DFT results

## α-cristobalite SiO2(101) with a single-silanol surface concentration of 4.9 × 10¹⁴ cm⁻², reaction O-H* + Ta(NtBu)(NEtMe)3 → O-Ta(NtBu)(NEtMe)2* + HNEtMe (first ligand exchange), 1.63 nm² cell
HSE06-D3(BJ)//r2SCAN+rVV10 results
remark: not checked against measurements
E(pre-reaction complex) − E(surface) − E(gas-phase reactant): -1.29 eV
reaction energy with reactants and products at infinite separation: -1.56 eV
ΔE_rxn (separated reactants → separated products, best site found): -1.79 eV
pre-desorption reaction energy E_rxn (vs. separated reactants): -1.93 eV
E_des of the gas-phase product: 0.36 eV